DFT results

clean Ru(0001), reaction C2F3O2* + H2O → CF3COOH + OH* at a full inhibitor layer of CF3COOH (bound by CF3COOH → C2O2F3* + ½ H2; 6.3 per nm²), 1.57 nm² supercell, gas pressure 10 Pa by transition-state theory on optB88-vdW//r2SCAN+rVV10 (remark: r2SCAN+rVV10 missed its lab check on layers' densities and losses; the loss may only thin the layer) -> log₁₀ of the net reaction rate per surface site (s⁻¹) at 150 °C, side reactions ignored -1.1, log₁₀ of the net reaction rate per surface site (s⁻¹) at 250 °C, side reactions ignored -0.8, log₁₀ of the net reaction rate per surface site (s⁻¹) at 350 °C, side reactions ignored -0.6, log₁₀ of the net reaction rate per surface site (s⁻¹) at 450 °C, side reactions ignored -0.5
Si0.5Ge0.5(100), with OH on each dimer's Si and H on its Ge, on alternate sides of the row, reaction Ge-H* + MoO2Cl2 → Ge-(MoO2Cl2·H)*, 1.22 nm² cell, gas at 10 Pa by transition-state theory on rev-vdW-DF2//r2SCAN+rVV10 (remark: this method missed its lab check on sticking probabilities; a lower, reacted state exists; one random arrangement of the alloy; the product can fall back, so it assumes a further step that takes 1 s; with estimated vibrations) -> log₁₀ of the net reaction rate per surface site (s⁻¹) at 150 °C, side reactions ignored -6.8, log₁₀ of the net reaction rate per surface site (s⁻¹) at 250 °C, side reactions ignored -8.2, log₁₀ of the net reaction rate per surface site (s⁻¹) at 350 °C, side reactions ignored -9.2, log₁₀ of the net reaction rate per surface site (s⁻¹) at 450 °C, side reactions ignored -9.8